Simulation summary

When gaseous ZrCp(OH)3⁻ (doublet, anion of: (cyclopentadienyl)trihydroxozirconium) is calculated with ωB97X-D3(BJ) (remark: the ion is at best metastable), the O-Zr-O bond angle (min.) is 81 degrees and the largest ∠O–Zr–O is 131 degrees.